First-principles data

When a C atom (in a molecule with no bond to the surface; bonded to H and 2 C; one of 4 alike) of intact adsorbed benzotriazole on hydroxylated α-Al2O3(0001), with 15.3 bridging OH per nm² (coverage 0.73 per nm²) is calculated with HSE06 ΔSCF on r²SCAN+rVV10 geometries (remark: not checked against measurements), the core-level C 1s binding-energy shift (relative to C bonded to H and 2 C in gaseous benzotriazole, a mean over 4 such atoms) is -1.07 eV.

We ran HSE06+D3(BJ) on a vacant O site near the amorphous Al$_{2}$O$_{3}$/monolayer WSe$_{2}$ interface (a-Al$_{2}$O$_{3}$ side, 2.5 Å from interface 2, site with 3 Al nearest neighbors) (remark: one site in one model) and found that its net spin moment (charge state +2) is 0.00 μB and its shortest distance across the vacancy, Al-Al (charge state +2) is 2.69 Å.